First-principles data

According to vdW-DF-cx, KHBr2 (R-3m) (-3.6% uniaxial strain along [1-100], other dimensions held) (remark: without LO-TO splitting) has a highest zone-center phonon of 1114 cm⁻¹.
According to DFT (LDA), BaCuIn3 (I-4m2) has a calculated band gap of 0.00 eV.
According to RS-DDH+SOC, Sn3SeS5 (P3m1) (+1.5% biaxial strain in the (0001) plane, other dimensions held) has a calculated band gap of 1.64 eV.
According to DFT (PBEsol), WCu (P63/mmc) (on the lattice of NbCu) has a resistivity times mean free path, ρλ (in the basal plane) of 8.854 10⁻¹⁶ Ω m² and a resistivity times mean free path, ρλ (along c) of 5.722 10⁻¹⁶ Ω m².
At the DFT (r2SCAN) level, SrCa2Ga3 (P4/mmm) (remark: doubtful) shows a density of states within about 0.2 eV of the Fermi level of 0.524 states/eV per atom.
At the hybrid DFT (HSE06) level, LaZnAl2Si (I4mm) shows a calculated band gap of 0.00 eV.
At the r²SCAN+SOC level, CaMgIn (P4/nmm) (at 3 GPa) shows a volume of 26.0 Å³ per atom.
According to DFT (r2SCAN), Pt2AgCu5 (P4/mmm) has a density of states within about 0.2 eV of the Fermi level of 0.375 states/eV per atom.
According to DFT (r2SCAN), Li3RhO4 (Cmmm) has a magnetic moment of 0.00 μB per atom.
At the hybrid DFT (HSE06) level, CaO (P63/mmc) shows a calculated smallest direct gap of 5.080 eV. Measurements on CaO (phase not stated) find a smallest direct gap of 6.93 eV (85 K, from exciton states).
According to DFT (LDA), BaAu2Te2 (I4/mmm) has a volume of 26.5 Å³ per atom.
According to hybrid DFT (HSE06), ScCo2Pb (Fm-3m) (remark: doubtful) has a shear modulus (Hill average) of 48.92 GPa, a Young's modulus (Hill average) of 123.6 GPa, an elastic constant C11 of 127.4 GPa, an elastic constant C12 of 67.00 GPa, an elastic constant C44 of 67.62 GPa and a Poisson's ratio (Hill average) of 0.264.
According to hybrid DFT (HSE06), MnW5Si2 (P-4m2) (remark: doubtful: a missing or small moment may come from starting with too little spin, or none) has an energy of mixing from Mn3Si and W3Si in the Pm-3n structure of 222.8 meV/atom.
According to BLYP, MgAuZn2Se4 (I-42m) has a volume of 27.0 Å³ per atom.
At the DFT (r2SCAN) level, KBe4As3 (P4/mmm) shows an electron effective mass of 0.40 electron masses.
According to PBEsol+DMFT, Ti3MnAu8 (Immm) has a largest lasting moment of a d shell in the paramagnet of 3.960 μB and a largest instantaneous moment of a d shell of 4.037 μB.